Calculated properties

[TASK] TiV2MoS6 (R3): density of states N(E) averaged over approximately EF ± 0.2 eV = 0.691 states/eV per atom